Simulation summary

* IrP3Si in #7: DFT (r2SCAN) shear modulus 111 GPa, Young's modulus 272 GPa
* Cu3LiSe4Si in #62: DFT (r2SCAN) shear modulus 26 GPa, Young's modulus 69 GPa
* Al4GaSe8 in #216: r²SCAN+rVV10 shear modulus 16 GPa, Young's modulus 43 GPa
* Sr3SiO in Pnma: r²SCAN+rVV10 shear modulus 37 GPa, Young's modulus 90 GPa
* Sr2La5Th5O18I3 in Cmcm: DFT (r2SCAN) shear modulus 27 GPa, Young's modulus 69 GPa
* Al2Ba7Bi in #36: DFT (r2SCAN) shear modulus 8 GPa, Young's modulus 19 GPa
* Ta5C4H in #87: DFT (r2SCAN) shear modulus 197 GPa, Young's modulus 486 GPa
* In2S2Se in #9: r²SCAN+rVV10 shear modulus 15 GPa, Young's modulus 38 GPa
* Ca6Zr7Ti(BO3)14 in R-3: DFT (r2SCAN) shear modulus 59 GPa, Young's modulus 153 GPa
* HfN6Nb3 in #11: DFT (r2SCAN) shear modulus 164 GPa, Young's modulus 418 GPa
* AuReN2 in P-6m2: DFT (r2SCAN) shear modulus 114 GPa, Young's modulus 299 GPa
* TiSi17N24 in Pm: DFT (r2SCAN) shear modulus 119 GPa, Young's modulus 308 GPa
* Al3Ga2Rh4 in #139: DFT (r2SCAN) shear modulus 73 GPa, Young's modulus 195 GPa
* UAl3 in Pm-3m: DFT (r2SCAN) shear modulus 69 GPa, Young's modulus 164 GPa
* ruthenium monosilicide in #139: DFT (r2SCAN) shear modulus 113 GPa, Young's modulus 293 GPa
* As2Cd2Se2Yb3 in #166: DFT (r2SCAN) shear modulus 36 GPa, Young's modulus 89 GPa